First-principles data

compound; symmetry; case; functional; remark; result
surface decomposition of CH2C(CH2)N* to CH2C(CH)N* + H* on the Si termination of TaSi2(10-12); -; -; RPBE//rev-vdW-DF2; the surface itself rearranges; Ea from the adsorbed reactant 1.11 eV
clean and atomically smooth fcc Rh(111) surface; -; primitive in-plane cell; r2SCAN + Boltzmann transport; this method missed its lab check; "fraction of drift momentum lost in surface scattering, 1 - p (0 if specular) 0.642; excess resistivity × film thickness per surface, thick-film limit 3.33 μΩ cm nm; diffuse scattering fraction 1 - p before relaxation (0 for specular scattering) 0.642; Δρ·d per surface, thick-film limit, p = 0 5.19 μΩ cm nm"
bare silicon (001) surface with a 2×1 reconstruction; -; gain peak (mostly the Si-H stretch of SiH bonded to three Si) in the infrared difference spectrum (after less before, reacting groups only, field normal to the surface, 20 cm-1 line width) of the step AsH3(g) → AsH2* + H* (at the two atoms of one dimer (bare Si and bare Si)), 2.4 nm² surface cell; r2SCAN+rVV10; the product may have lower forms; harmonic normal-mode frequency 2164 1/cm
pristine Co(0001); -; "Mo atom (in MoO2; bonded to 2 O, and to 3 Co of the surface) of the adsorbed product of the step MoO2Cl* → MoO2* + Cl* (earlier: MoO2Cl2 dissociates at its bond to Cl), adsorbate coverage of 1.19 per nm²"; RPBE ΔSCF on r2SCAN+rVV10 geometries; "not checked against measurements; the product may have lower forms; less sure for a transition metal in a compound"; Mo 3d5/2 XPS chemical shift vs. Mo bonded to 2 O and 2 Cl in MoO2Cl2 vapor with the adsorbate-free surface's work function added -5.94 eV
3C-SiC; F-43m, #216; P_Si–Va_C complex, 3C polytype, charge +2, C3v symmetry, atom: the defect's P, with 3 C as neighbours; r2SCAN meta-GGA; -; "largest wavenumber from the one-atom partial Hessian (rest of the lattice frozen) 460 1/cm; Einstein-oscillator wavenumber ν̃_E for one atom vibrating along its second-stiffest axis in an otherwise rigid lattice 459 1/cm; Einstein-oscillator wavenumber ν̃_E for one atom vibrating along its axis of smallest force constant in an otherwise rigid lattice 338 1/cm"
β-Si3N4(0001) with 6.0 NH2 and 6.0 NH per nm²; -; "reaction N-H* + N-SiH(NMe2)2* → (N)2SiH(NMe2)* + HNMe2 (later ligand exchange; following N-H* + SiH(NMe2)3 → N-SiH(NMe2)2* + HNMe2; the grafted Si is bonded to one NH of the surface), 1.50 nm² cell"; r2SCAN+rVV10; "not checked against measurements; may be largely strain"; "reaction energy to the separated products 1.39 eV; energy of reaction to the adsorbed products (desorption not included) 1.10 eV; desorption energy E_des (gaseous product) 0.29 eV"
AlN; F-43m, #216; Si_Al at the (111) intrinsic stacking fault, q = +1; r2SCAN (VASP); "not checked against measurements; uncertain by about 0.02 eV from the potential step across the fault"; "dopant segregation energy at the site closest to the fault plane, taken from the side of the polar fault with the lower dopant energy, negative values meaning segregation is favored 0.264 eV; dopant segregation energy at the most favorable site near the fault, taken from the side of the polar fault with the lower dopant energy, negative values meaning segregation is favored 0.058 eV"
O on P's site in free-standing monolayer phosphorene; -; -; HSE06 hybrid DFT; not checked against measurements; "formation energy when neutral (from O2 gas and black P) -0.58 eV; formation energy when neutral (with P from the monolayer itself and the rest from the elements) -0.57 eV"
the product complex of the gas-phase reaction Al(CH3CH(CH3)O)(CH3)2 + HOSiH2OSiH2OH → Al(OSiH2OSiH2OH)(CH3)2 + CH3CH(CH3)OH; -; "singlet; path: proton relay through the neighboring OH; second reactant: a molecular model of a pair of neighbouring silanols; surface modeled: silica"; PBE0-D3(BJ)//ωB97X-D3(BJ); not checked against measurements; enthalpy at 298 K with respect to the infinitely separated reactants -159.8 kJ/mol
amorphous HfO2 with 6.7 F/nm²; -; reaction HfBr* + F* + SiBr4(g) → HfBr2* + SiFBr3(g) at a top Hf atom (originally bonded to 5 F and 1 O), 1.19 nm² supercell; r2SCAN+rVV10; "not checked against measurements; a state may be metastable; one patch of a glass that a learned potential made; the surface is metastable, as it has a lower form"; ΔE of ligand uptake -0.27 eV
HfO2 on (001) germanium; -; "Ge atom (bonded to 2 O at 1.76 to 1.82 Å and 2 Ge at 2.41 to 2.52 Å; 0.5 Å into the Ge from the interface) in a stack"; r2SCAN ΔSCF on HSE06 geometries; "atoms' shifts narrowly missed their lab check; one small model of the interface"; ΔEB(Ge 2p) referenced to the average line position inside the germanium 0.82 eV
OH-terminated α-cristobalite SiO2(101), 4.9 single SiOH/nm²; -; "reaction O-SiH(NMe2)2* + H → O-SiH(NMe2)* + HNMe2 (ligand's removal by a hydrogen atom; following O-H* + SiH(NMe2)3 → O-SiH(NMe2)2* + HNMe2; the grafted Si is bonded to one O of the surface), 1.63 nm² supercell"; RPBE//r2SCAN+rVV10; "not checked against measurements; the saddle covers only part of the step"; "Ea from the adsorbed state 0.36 eV; ETS − E(separated reactants) 0.46 eV; reverse barrier height with respect to the products in their adsorbed state 0.06 eV; overall energy barrier including desorption (largest rise from any state to a later one) 0.46 eV"